Within r²SCAN+SOC + Boltzmann transport with a constant mean free path, TaRuSi [Ima2] (r2SCAN structure, axes c < a < b) (remark: not checked against measurements) is found to have an orbital contribution to the transverse MR ratio (3-axis avg., B·λ = 100 T·nm) of 3.0 %, an orbital contribution to the transverse MR ratio (3-axis avg., B·λ = 1000 T·nm) of 98 %, an orbital Δρ/ρ (B ∥ I, three-axis average, Bℓ = 100 T nm) of 1.0 % and an orbital Δρ/ρ (B ∥ I, three-axis average, Bℓ = 1000 T nm) of 22 %.
Within transition-state theory on optB88-vdW//r²SCAN+rVV10, PCl3 adsorbed on Ge(100)-(2×1):H with one H per dimer atom (1.28 nm² cell) (remark: not checked against measurements) is found to have a log10 of the rate constant for non-dissociative desorption in s⁻¹ at 150 °C of 12.6.
A F substitutional on C in rock salt TiC was studied in RPBE (remark: not checked against measurements), where its Ω_rel equals 3.9 Å³, its slope of the defect formation energy versus biaxial strain in the (001) plane (tensile positive) equals -89 meV/% and its strain derivative of the defect formation energy under uniaxial tension along [100] equals -36 meV/%.
Within r²SCAN-D4//ωB97X-D3(BJ), the gas-phase dissociative electron attachment e⁻ + InH2(NHMe) → InH(NHMe)⁻ + H (remark: not checked against measurements) is found to have a 0 K thermochemical limit for the reaction of 1.43 eV.
Within LAK on r²SCAN geometries, Fd-3m Ge_(1−x)Tl_x with x = 1.56% (6.8×10²⁰ substitutional Tl atoms per cm³) (periodic array of neutral dopants, at the undoped r2SCAN lattice, no spin-orbit coupling, conduction band edge taken at L) (remark: not checked against measurements) is found to have a free-hole-to-acceptor ratio p/NA of 1.
Within r²SCAN+rVV10, P42/nmc Hf₀.₅Zr₀.₅O₂ containing 12.5 cation% Al, 6.25 cation% Ce and compensating vacancies on 3.12% of O sites (stress-free, one quasi-random Hf13Zr13Al4Ce2O62 cell) (remark: the tetragonal cell is distorted, and is tetragonal only on average) is found to have an effective number of nearest neighbors of Ce of 7.4, a mean bond length around Ce of 2.307 Å, an effective number of nearest neighbors of O of 3.0 and a mean bond length around O of 2.087 Å.
An O atom (bonded to 3 Al at 1.78 to 1.97 Å and 1 Ru at 2.22 Å; 2.2 Å into the amorphous Al2O3 from the electrode's outer plane) in a stack of Ru(0001)/amorphous Al₂O₃/Ru(0001) stack was studied in r²SCAN ΔSCF (remark: atoms' shifts narrowly missed their lab check; one small model of the interface; the stack has a lower, rebuilt form; the shift's zero is unsure by a few tenths of an eV), where its EB − ⟨EB⟩ for O 1s (average taken in amorphous Al₂O₃, 3–5.5 Å from the metal) equals -0.29 eV.
Within HSE06 ΔSCF on r²SCAN geometries, an O atom (neighbours Zn at 1.98 Å (which has 5 O), Zn at 1.99 Å (4 O), Zn at 2.04 Å (4 O), In at 2.05 Å (5 O)) in low-density amorphous structure of InGaZnO₄ at 5.53 grams per cubic centimetre (defect-free, quenched sample 8) (remark: not checked against measurements; a learned potential made the glass) is found to have an EB(O 1s) − ⟨EB(O 1s, defect-free film)⟩ of -0.02 eV.